Calculated properties

crystal, system, method, remark, adsorption energy before reaction (negative if bound) [eV]
Si(100)(2×1) with two H atoms per dimer (one on each Si), "etch step (*Si)2(*SiH)SiH + HCl(g) → (*Si)2SiHCl + *SiH2 (HCl breaking the Si-Si dimer bond; doped with P; P in place of a subsurface Si, two bonds from the site), periodic slab with a lateral area of 1.18 nm²", HSE06-D3(BJ)//r²SCAN+rVV10, "not checked against measurements; a state is metallic, and so sensitive to the k-mesh; its electronic state is in doubt", -0.24
α-cristobalite SiO2(101) with 4.9 single silanols per nm², "reaction O-Zr(NMe2)3* + O3 → O-Zr(NMe2)2(NMeCH2-OOOH)* (oxidant's insertion; following O-H* + Zr(NMe2)4 → O-Zr(NMe2)3* + HNMe2; the grafted Zr is bonded to one O and one OH of the surface), 1.63 nm² cell", r²SCAN+rVV10, not checked against measurements; an electron probably moves on adsorption; its electronic state is in doubt; the starting surface has a lower form; the surface has already gained unpaired spins, -2.08